Crystal  Case  Method  Remark  Result
wurtzite aluminium nitride  hydrogen at an interstitial site adjacent to scandium incorporated on the aluminum sublattice, charge -1, atom: Al with 1 H at 1.78 Å and 4 N at 1.88 to 1.96 Å, 1.8 Å from the defect  r²SCAN  -  Al Bader charge q (ground state) 2.41 e; Bader charge difference Δq of Al (defective minus pristine crystal) 0.01 e
bare a-Al<sub>2</sub>O<sub>3</sub> surface  surface Al atom (bonded to 3 O, and to F of the adsorbate; 0.2 Å below the adsorbate-free surface's top heavy atom) beside intact adsorbed WF6, adsorption density 0.90 nm⁻²  r²SCAN on r²SCAN+rVV10 geometries  one small patch, and a learned potential made the glass; partly dissociated, with a bond stretched by over 18%; at best metastable, as a reacted form is lower  ground-state q<sub>Bader</sub>(Al) 2.49 e; net Bader charge of the core-ionized aluminum atom, core-hole charge included 2.99 e